Computed values

- SnPb₃S₄ (R-3m), with the lattice vectors of Pb₃SnSe₄: PET-OMAD-S (machine-learned potential) lowest optical phonon at the zone centre (negative if imaginary) -76.67 cm⁻¹
- ε-Ag3Sn (Pmmn), +0.75% uniaxial strain along [010]: HSE lowest optical phonon at the zone centre (negative if imaginary) 62.67 cm⁻¹
- SrHOI (P6₃mc), biaxial ε_∥ = -3%, (0001) plane: LDA lowest optical phonon at the zone centre (negative if imaginary) 30.69 cm⁻¹, mean electronic relative permittivity 3.893, long-wavelength refractive index (mean over directions) 1.973, birefringence (extraordinary less ordinary index) -0.032
- Zr₂CaTeO₈ (Cmmm): GGA-PBEsol lowest optical phonon at the zone centre (negative if imaginary) 97.21 cm⁻¹, mean electronic relative permittivity 4.493, long-wavelength refractive index (mean over directions) 2.120
- HfTiSnO6 (P312), at 1.5 GPa: r²SCAN lowest optical phonon at the zone centre (negative if imaginary) 62.12 cm⁻¹, mean electronic relative permittivity 5.045, long-wavelength refractive index (mean over directions) 2.246, birefringence (extraordinary less ordinary index) -0.206
- IrCuK₂H₆ (P-3m1), biaxial ε_∥ = +0.5%, (0001) plane: r²SCAN lowest optical phonon at the zone centre (negative if imaginary) -54.01 cm⁻¹
- Ag₃Ca₂ (P-3m1): HISS lowest optical phonon at the zone centre (negative if imaginary) 60.42 cm⁻¹
- W₂Nb₃TaC₃ (P3m1): GGA-PBEsol lowest optical phonon at the zone centre (negative if imaginary) 60.60 cm⁻¹, resistivity from phonons at 300 K (in the basal plane) 19.92 μΩ cm, resistivity from phonons at 300 K (along c) 19.88 μΩ cm, electron-phonon coupling constant λ 0.344, electrons' mean free path at 300 K 7.785 nm
- TlAgGeF₆ (P312): SevenNet-0 (machine-learned potential) lowest optical phonon at the zone centre (negative if imaginary) 17.12 cm⁻¹
- RuNbTa₂ (P4/mmm): PET-OMAD-S (machine-learned potential) lowest optical phonon at the zone centre (negative if imaginary) 115.0 cm⁻¹
- Zn₅MgS₂Se₄ (Cm), -1.5% [001] uniaxial strain, lateral dimensions fixed: r²SCAN lowest optical phonon at the zone centre (negative if imaginary) 49.05 cm⁻¹, mean electronic relative permittivity 5.649, long-wavelength refractive index (mean over directions) 2.377
- Ga₄InAs₂Sb₃ (R3m), +1.5% [0001] uniaxial strain, lateral dimensions fixed: r²SCAN lowest optical phonon at the zone centre (negative if imaginary) 34.73 cm⁻¹